Calculations on a single aluminum atom on the (0001) face of rhenium with r2SCAN+rVV10 yield a nearest Re neighbor distance at the minimum-energy binding site of 2.55 Å, an adsorption height at the most stable site, measured from the clean surface's topmost atom of 1.98 Å, a magnitude of the Hirshfeld atomic spin population N↑ − N↓ of the adatom at the minimum-energy site of 0.00 μB and a ΔE(hcp − fcc) of 0.231 eV.